the transition state for the protolysis reaction RhF₆ + HN(CH₃)₂ → Rh(N(CH₃)₂)F₅ + HF in the gas phase (quartet path) was studied in ωB97X-D3(BJ), where its distance between the Rh and F atoms of the bond being broken equals 2.74 angstrom, its Mayer bond order (MBO) of the Rh–F bond being broken equals 0.16, its distance between the H and N atoms of the bond being broken equals 1.58 angstrom, its Mayer bond order (MBO) of the H–N bond being broken equals 0.12, its incipient Rh–N bond distance equals 2.76 angstrom and its forming-bond Rh-N Mayer BO equals 0.19.

A complex of substitutional F on the O site and substitutional La on the Hf site in hafnium orthosilicate [I4₁/amd] (ground-state configuration in each charge state) was studied in DD-r2SCAN (remark: not checked against measurements), where its (+1/0) donor level above the valence band equals 0.94 eV, its pressure coefficient of the (+1/0) charge transition level with respect to the valence band edge equals -7 meV/GPa and its d[EC − ε(+1/0)]/dP equals 31 meV/GPa.

Within PBE0-D3(BJ)/SMD//B3LYP-D4, Ge-Si bond breaking by H2O, with assistance from H₃PO₄, in the water-solvated Ge(SiH₃)₃-SiH₃ cluster model of SiGe (3 additional explicit water molecules, 1 M etchant, direct pathway without adduct formation) (remark: this method missed its lab check) is found to have a Gibbs energy change ΔG for forming the prereaction complex from the separated reactants at 25 °C of 36.4 kJ/mol, a Gibbs energy of activation Δ‡G at 25 °C referenced to the separated reactants (Ge–O bond making, Ge–Si bond breaking, hydrogen transfer) of 199.8 kJ/mol and a G_rel of the product complex (25 °C, reference: infinitely separated reactants) of 59.8 kJ/mol.

Within optB86b-vdW on r2SCAN geometries, substitutional Cd on the Al site in titanium trialuminide [I4/mmm] (energetically preferred site among the inequivalent ones) (remark: not checked against measurements) is found to have a heat of solution of cadmium (references: bulk Cd and bulk Al) of 1.07 eV.

Y_Hf at the (-111) twin boundary in monoclinic HfO₂ (in charge state -1, with 1.32 nm² of boundary area per solute atom) was studied in DD-PBE0 (remark: not checked against measurements; no finite-size charge correction; the two grains differ in potential), where its segregation energy at the most stable site, relative to a substitutional site in bulk HfO₂ (negative = favorable segregation) equals -0.68 eV.

Within transition-state theory on r2SCAN+rVV10, one Pd adatom at the A step of Ir(111), the step with a square microfacet (remark: this method missed its lab check on barriers) is found to have a single-path hop rate of a step-attached adatom along the step foot at 25 °C of 40 s⁻¹, a single-path hop rate of a step-attached adatom along the step foot at 100 °C of 6900 s⁻¹, a single-path hop rate of a step-attached adatom along the step foot at 250 °C of 2.4e+06 s⁻¹ and a single-path hop rate of a step-attached adatom along the step foot at 400 °C of 6.2e+07 s⁻¹.

A complex of substitutional P on the S site and a Mo monovacancy in 2H-molybdenum(IV) sulfide (2H polytype, at the measured lattice, charge -3, C1 but nearly Cs symmetry) was studied in GGA-PBEsol (remark: the structure may be metastable in r2SCAN), where its d(P–S) at the defect equals 2.087 angstrom.

a single Mg adatom on bare MgO(100) (unreacted with the surface) was studied in HSE06+D3(BJ)//r2SCAN+rVV10 (remark: the same calculation in r2SCAN+rVV10 missed its lab check), where its −E_ads, relative to the free atom (positive for stable adsorption) equals 0.62 eV.

Within r2SCAN+rVV10 with HSE06 band edges, substitutional Ga on the Al site in ordered AlSb₀.₇₅As₀.₂₅ [P-43m] (alloy with ordered site occupancies, growth conditions best suited to forming the defect, μ_Ga − μ_Ga(elemental) = 0 eV, μ_Al − μ_Al(elemental) = -0.06 eV) (remark: not checked against measurements) is found to have a formation energy in the 0 charge state with the Fermi level at the valence band maximum of 0.09 eV and a defect formation energy E^f for a mid-gap Fermi level of 0.09 eV.

Within DD-PBE0 on HSE06 geometries, a complex of substitutional C on the O site and substitutional Si on the Al site in sapphire (aluminium oxide) (charge 0, spin 1/2, about C1 symmetry, nucleus: O with 4 Al at 1.85 to 1.97 Å, 2.74 Å from the atom with the most spin) is found to have an isotropic hyperfine parameter a for ¹⁷O of -25.0 MHz, a ¹⁷O anisotropic hfi parameter (A∥ − a)/2 of -5.12 MHz, a ¹⁷O quadrupole coupling constant of 2.32 MHz and a N↑ − N↓ in the atom's Voronoi cell of 0.035 electrons.

Within optB88-vdW on rev-vdW-DF2 geometries, an ordered monolayer of the phosphonic acid C18H39O3P (R-PO(OH)2 → RPO3H* + H*, R = octadecyl, H* on a surface anion) on bare tetragonal SrTiO3(001), SrO-ended (remark: this kind of calculation missed its lab check; at one density or more, protons moved, so the layer isn't quite the equation's product; at one density or more, includes a rearrangement of the surface) is found to have a SAM packing density with the lowest energy per adsorbate (2.2 vs 3.3 vs 4.95) of 3.30 molecules/nm².

An O atom (neighbours Ga at 1.85 Å (which has 4 O), Ga at 1.89 Å (4 O), Zn at 2.03 Å (4 O); 2.53 Å from the defect) at an O vacancy (charge +2; the missing O was bonded to 1 In, 1 Ga and 1 Zn; nearest metals Zn at 2.4 Å, In at 2.5 Å, Ga at 2.7 Å, Zn at 3.0 Å and In at 3.2 Å) in amorphous InGaZnO4 of low density (5.53 g/cm³) (1 eV broadening, energy scale calibrated to ZnO's measured peak) was studied in LAK with a full core hole on r2SCAN geometries (remark: such values missed their lab check; a learned potential made the glass), where its O K-edge onset energy (σ = 0.25 Mb) equals 532.72 eV, its absorption-weighted mean photon energy ⟨E⟩ at the O K edge from 528 to 548 eV equals 538.29 eV and its energy position E_max of the only O K-edge XAS maximum equals 534.7 eV.

A free-standing 1.24 nm thick (010) film of titanium disilicide [Fddd] (a the smallest lattice constant and c the largest, thickness 18 atomic layers, Si outermost on each face with the cut 0.72 Å above the next Ti layer, ordered one-sided adsorption of 4.9 H atoms per square nanometer on top) was studied in RPBE on rescaled r2SCAN geometries (remark: this method missed its lab check on elements' work functions), where its average work function of the top and bottom surfaces equals 4.34 eV.

Substitutional Re on the C site in 4H-carborundum (4H host, 1×10²⁰ cm⁻³ of Re shifted off k-type C sites, each with q = +1 and 2 unpaired e⁻, scattering by free electrons and holes ignored, orientation-averaged) was studied in PBEsol (partly with r2SCAN force constants) + T-matrix and Boltzmann transport (remark: the same calculation in r2SCAN missed its lab check on dopants that give free carriers; the defect's scattering is probably a little low; leaves out scattering by the defect's spin or reorientation; from a small supercell, whose images affect the defect strongly), where its lattice thermal conductivity (LTC) at T = 200 K equals 136 W m-1 K-1, its lattice thermal conductivity (LTC) at T = 400 K equals 82.7 W m-1 K-1 and its lattice thermal conductivity (LTC) at T = 600 K equals 63.2 W m-1 K-1.

Within binary-encounter-Bethe (BEB) theory on G0W0 levels//ωB97X-D3(BJ), gaseous MoCl4(NCMe)2 (name: bis(acetonitrile)tetrachloromolybdenum) (remark: not checked against measurements) is found to have a total electron-impact ionization cross section at 70 eV of 35.3 Å², a total electron-impact ionization cross section at 100 eV of 33.7 Å², a total electron-impact ionization cross section at 200 eV of 26.1 Å², a total electron-impact ionization cross section at 500 eV of 15.1 Å² and a total electron-impact ionization cross section at 1000 eV of 9.07 Å².

Pd on Ga's site in beta-Ga2O3 [C2/m] (on the Ga site with 6 O neighbours at a mean 2.00 Å, net spin 1 μB at charge 0 and 2 μB at charge -1) was studied in DD-r2SCAN (remark: such values missed their lab check), where its reorganization energy in charge state 0, from the optimized geometry of charge state -1 equals 1.30 eV, its dimensionless Huang–Rhys coupling constant S for the defect relaxing in charge state 0 from its charge -1 geometry equals 24, its effective vibrational quantum ħΩ at charge 0 along the generalized coordinate Q between charge states 0 and -1 equals 49 meV, its reorganization energy in charge state -1, from the optimized geometry of charge state 0 equals 1.40 eV, its dimensionless Huang–Rhys coupling constant S for the defect relaxing in charge state -1 from its charge 0 geometry equals 29 and its effective vibrational quantum ħΩ at charge -1 along the generalized coordinate Q between charge states 0 and -1 equals 44 meV.

an added oxygen atom in amorphous Ru₄₆W₂₈N₂₆ (mean over configurations, site fraction ½ on the most stable site, ideal triplet O₂ gas reservoir) was studied in RPBE on rescaled r2SCAN geometries (remark: not checked against measurements; a site's energy may be too low, if the glass itself settled; a most stable site has a host atom moved to another place, and a lower one may have been missed; the glass itself settled at a site, which makes this unsure; a learned potential made the glass), where its base-10 logarithm of the gas pressure in bar at 25 °C equals -48.5, its base-10 logarithm of the gas pressure in bar at 100 °C equals -36.8 and its base-10 logarithm of the gas pressure in bar at 400 °C equals -16.2.

The reaction O-H* + B(OiPr)3 → O-B(OiPr)2* + iPrOH (first ligand exchange) on α-cristobalite SiO₂(101) with a single-silanol density of 4.9 nm⁻² (1.63 nm² surface cell) was studied in r2SCAN+rVV10, where its ZPVE correction to ΔE‡ referenced to the adsorbed reactants equals -0.12 eV, its zero-point energy of the transition state relative to that of the isolated reactants equals -0.13 eV, its zero-point correction to the adsorption energy of the unreacted molecule equals -0.01 eV and its vibrational zero-point energy of the separated products relative to the separated reactants equals -0.01 eV.

The band of the bend of OH bonded to three La (the 3rd highest in wavenumber of 3 such; 2 modes per cell) at the reacting site after the step O-HfCl3* + H2O → O-HfCl2(OH)* + HCl (earlier: HfCl4 binds at O-H and loses Cl as HCl) on hydroxylated h-La₂O₃(0001) (10.0 OH nm⁻²) (1.2 nm² supercell) was studied in r2SCAN+rVV10 (remark: not checked against measurements; one of several forms of this termination; the product may have lower forms; less sure, as it couples to atoms that were held), where its infrared intensity per cell for polarization perpendicular to the surface equals 8.9 km/mol.

Within r2SCAN ΔSCF on HSE06 geometries, an O atom (bonded to 2 Si at 1.62 to 1.64 Å with an angle of 131°; 4.7 Å from the defect's centre; 0.9 Å into the amorphous SiO2 from the Si0.75Ge0.25/SiO2 interface at the channel's upper face) at a Si vacancy with added 4 H (charge 0; 3.0 Å into the Si0.75Ge0.25 from the Si0.75Ge0.25/SiO2 interface at the channel's upper face) in a stack of HfO₂/SiO₂ dielectric stack on the (001) surface of Si₀.₇₅Ge₀.₂₅ constrained in plane to the Si lattice constant (remark: atoms' shifts narrowly missed their lab check; one small model of the interface; the alloy is an ordered stand-in) is found to have an O 1s binding energy shift with respect to the average peak position within the amorphous SiO₂ on top of the channel without the defect of -0.60 eV.

An O atom (bonded to 1 Al at 1.78 Å, 1 Ga at 1.88 Å and 1 In at 2.23 Å; 2.0 Å from the defect's centre; 0.5 Å into the amorphous InGa3Zn2O8 from the interface) at an O vacancy (charge 0; 0.2 Å into the amorphous InGa3Zn2O8 from the interface) in a stack of amorphous Al₂O₃/amorphous InGa₃Zn₂O₈ heterostructure was studied in HSE06 ΔSCF (remark: atoms' shifts narrowly missed their lab check; one small model of the interface), where its O 1s binding energy shift relative to the average inside the defect-free amorphous InGa₃Zn₂O₈ equals -0.19 eV.

Within GGA-PBEsol, Pd at the Σ7 (21-30)[0001] symmetric tilt grain boundary in hcp Ru (one solute atom per 0.61 nm²) (remark: only its sign in r2SCAN was checked against measurements; the host has moments that may be an artifact) is found to have a Rice-Wang embrittlement energy per solute atom, signed negative for embrittlers and positive for cohesion enhancers, solute not redistributed after cleavage of -0.26 eV.

Within r2SCAN+rVV10, the reaction Zr-O + NH3 → Zr-NH2 + H-O of one molecule with one Zr-O bond in a-Zr₂Al₂O₇ (single Zr–O bond (2.03 Å) chosen for low TS and product energies, attacked Zr with 7 O neighbours, leaving O with 1 Al and 2 Zr neighbours at angles of 104° and 129° to the bond) (remark: not checked against measurements; a learned potential made the glass; other bonds change too; the search is unsure in glasses with a metal) is found to have an energy of the pre-reaction complex relative to the gas-phase molecule and the bare glass of -0.33 eV.

wurtzite AlN co-doped with Mg (8.33% of cation sites) and V (4.17% of cation sites) (stress-free, single Al₄₂Mg₄V₂N₄₈ special quasirandom structure, collective polarization reversal through the hexagonal-BN-like intermediate) was studied in r2SCAN+rVV10 (remark: this method missed its lab check; real films switch at far lower fields), where its homogeneous-switching coercive field from the path's steepest slope, forward equals 25.5 MV/cm and its intrinsic coercive field from the maximum slope of the switching path, backward equals 25.8 MV/cm.